Simulation summary

intermetallic Sc₂PdCuAl₄ (Amm2, orthorhombic) was studied in DFT (PBEsol), where its N(E) within ~0.4 eV of E_F equals 0.370 states/eV per atom.

Within DFT (PBEsol), magnesium on the titanium site in silver titanium hafnium sulfide (Ag₂Ti₂HfS₆) (P3̄1m, trigonal) (16.7% Mg substitution) is found to have a N(E) within ~0.4 eV of E_F of 0.453 states/eV per atom.

Antimony on the chromium site in intermetallic WCrMn₄ (F4̄3m, cubic) (1 in every 4 substituted) was studied in DFT (PBEsol), where its N(E) within ~0.4 eV of E_F equals 1.341 states/eV per atom.

Molybdenum on the vanadium site (site 3 of 3) in vanadium tungsten aluminum carbide (V₃WAl₂C₂) (P3m1, trigonal) (1 in every 12 substituted) was studied in HSE12, where its N(E) within ~0.4 eV of E_F equals 0.376 states/eV per atom.

Within DFT (PBEsol), a neutral nickel-site vacancy (site 2 of 5) in intermetallic CrNi₁₄Ga (P4/mmm, tetragonal) (supercell of 32 atoms) is found to have a N(E) within ~0.4 eV of E_F of 1.414 states/eV per atom, a degree of spin polarisation around E_F of -26.64 %, a total spin magnetic moment of the cell of 11.46 Bohr magnetons and a highest spin moment of any atom of 0.796 Bohr magnetons.

Within r2SCAN+rVV10, intermetallic CrRh₂Co (I4/mmm, tetragonal) is found to have a N(E) within ~0.4 eV of E_F of 1.144 states/eV per atom, a degree of spin polarisation around E_F of -1.70 % and a highest spin moment of any atom of 2.646 Bohr magnetons.

Within DFT-LDA, a neutral palladium-site vacancy (site 1 of 3) in intermetallic Yb₃Pd₄ (R3̄, rhombohedral) (supercell of 28 atoms) is found to have a N(E) within ~0.4 eV of E_F of 0.389 states/eV per atom.

Within DFT (PBEsol), a neutral silver-site vacancy (next to 9 Ag and 3 Al) in intermetallic Ag₃Al (C2/c, monoclinic) (supercell of 32 atoms) is found to have a N(E) within ~0.4 eV of E_F of 0.297 states/eV per atom.

A neutral gallium-on-magnesium antisite in magnesium vanadium gallium carbide (MgV₄GaC₂) (P6̄m2, hexagonal) (supercell of 32 atoms) was studied in r2SCAN+SOC, where its N(E) within ~0.4 eV of E_F equals 0.580 states/eV per atom.

Within optB86b-vdW, a neutral nickel-on-platinum antisite in intermetallic Co₂PtNi₂Al₃ (Cmmm, orthorhombic) (supercell of 32 atoms) is found to have a N(E) within ~0.4 eV of E_F of 0.883 states/eV per atom.

Within DFT (PBEsol), aluminum on the palladium site in high-pressure cubic palladium(II) fluoride (1 in every 8 substituted) is found to have a N(E) within ~0.4 eV of E_F of 0.780 states/eV per atom.

Boron on the nitrogen site (next to 3 Mo and 3 V) in vanadium molybdenum nitride (V₃Mo₅N₈) (P3̄m1, trigonal) (1 in every 16 substituted) was studied in optB88-vdW, where its N(E) within ~0.4 eV of E_F equals 0.474 states/eV per atom.

zirconium titanium tin telluride (Zr₂TiSnTe₈) (P2/m, monoclinic) was studied in HSE06+D3(BJ), where its N(E) within ~0.4 eV of E_F equals 0.297 states/eV per atom.

intermetallic Mg₃Cu₈In (P3m1, trigonal) was studied in BEEF-vdW, where its N(E) within ~0.4 eV of E_F equals 0.356 states/eV per atom.

Within SG4, hafnium on the yttrium site (12-fold site) in yttrium oxide (Y₄O) (Pm3̄m, cubic) (1 in every 32 substituted) is found to have a N(E) within ~0.4 eV of E_F of 1.194 states/eV per atom.

Boron on the nitrogen site in tantalum molybdenum nitride (TaMoN) (P4/nmm, tetragonal) (1 in every 8 substituted) was studied in r2SCAN+D3(BJ)+SOC, where its N(E) within ~0.4 eV of E_F equals 0.268 states/eV per atom.

Within TM, a neutral carbon-site vacancy in ZrHfCGe (P6̄m2, hexagonal) (supercell of 32 atoms) is found to have a N(E) within ~0.4 eV of E_F of 0.434 states/eV per atom.

Ga substituting for Pt in PtPd3 (P-6m2) (1 in 9) was studied in DFT (PBEsol), where its N(E) within ~0.4 eV of E_F equals 1.557 states/eV per atom.

Within r2SCAN meta-GGA, Nb substituting for Zr in Hf2ZrC3 (P-3m1) (25% Nb) is found to have a N(E) within ~0.4 eV of E_F of 0.166 states/eV per atom.

A neutral gold-site vacancy in intermetallic Mg₄Au₂Zn (R3̄m, rhombohedral) (supercell of 28 atoms) was studied in optB86b-vdW, where its N(E) within ~0.4 eV of E_F equals 0.338 states/eV per atom.

A neutral tellurium-site vacancy (next to 1 V and 2 Zr) in a sheet of zirconium vanadium telluride (Zr₂VTe₆) (supercell of 27 atoms) was studied in r2SCAN meta-GGA, where its N(E) within ~0.4 eV of E_F equals 0.360 states/eV per atom, its degree of spin polarisation around E_F equals 57.54 % and its highest spin moment of any atom equals 2.006 Bohr magnetons.

Cadmium on the indium site in Bi2Te3-type indium(III) telluride (R3̄m, rhombohedral) (1 in every 14 substituted) was studied in r2SCAN meta-GGA, where its N(E) within ~0.4 eV of E_F equals 0.325 states/eV per atom.

Within optPBE-vdW, yttrium rhodium oxide (Y₅Rh₂O₁₂) (C2/m, monoclinic) is found to have a N(E) within ~0.4 eV of E_F of 0.392 states/eV per atom, a degree of spin polarisation around E_F of -26.15 % and a highest spin moment of any atom of 0.777 Bohr magnetons.

Zn substituting for Cu in TiPt2Cu (P4/mmm) (1 in 8) was studied in BLYP, where its N(E) within ~0.4 eV of E_F equals 0.517 states/eV per atom.

Nickel on the gold site in yttrium iridium gold carbide (Y₂IrAuC) (P4/mmm, tetragonal) (25% Ni substitution) was studied in MGGAC, where its N(E) within ~0.4 eV of E_F equals 0.376 states/eV per atom.

Within DFT (PBEsol), tin on the platinum site (site 3 of 3) in intermetallic Pt₃Al (P4/mbm, tetragonal) (1 in every 24 substituted) is found to have a N(E) within ~0.4 eV of E_F of 0.413 states/eV per atom.

perovskite-type Rh₃LaB was studied in r2SCAN meta-GGA, where its N(E) within ~0.4 eV of E_F equals 0.571 states/eV per atom.

Within DFT (PBEsol), copper on the platinum site (site 1 of 4) in intermetallic RuRh₄Pt₇ (P3̄m1, trigonal) (3.57% Cu substitution) is found to have a N(E) within ~0.4 eV of E_F of 1.459 states/eV per atom.

Within SCAN+rVV10, a neutral aluminum-site vacancy (site 2 of 5) in intermetallic Mo₂CoAl₉ (P1, triclinic) (supercell of 36 atoms) is found to have a N(E) within ~0.4 eV of E_F of 0.485 states/eV per atom.

Within DFT-LDA, MgAg2Zn6 (C2/m) is found to have a N(E) within ~0.4 eV of E_F of 0.275 states/eV per atom.

Within r2SCAN meta-GGA, Zn substituting for Al in Mo5RuAl2 (P-4m2) (1 in 8) is found to have a N(E) within ~0.4 eV of E_F of 0.531 states/eV per atom.

Within r2SCAN+SOC, indium on the gallium site in intermetallic Mg₂Zn₃Ga₄ (Fmmm, orthorhombic) (1 in every 16 substituted) is found to have a N(E) within ~0.4 eV of E_F of 0.320 states/eV per atom.